First-principles data

When Te replacing P (Te_P) (site 2 of 2) in CdP2 (cadmium diphosphide) in Pna2_1 (1 in 16) is calculated with DFT-LDA, the substitution energy E_sub is 1.4 eV.
When Lu replacing Pd (Lu_Pd) in PdSe2 (palladium diselenide) in Pa-3 (1 in 8) is calculated with PET-OMat-S (machine-learned potential), the substitution energy E_sub is -2.3 eV.